1. Mo4Te7Se in Cm, -3.6% biaxial strain in the (100) plane, other dimensions held: rev-vdW-DF2 calculated energy band gap 0.47 eV
2. Sn7SSe4Te2 in No. 166: optB88-vdW calculated energy band gap 0.00 eV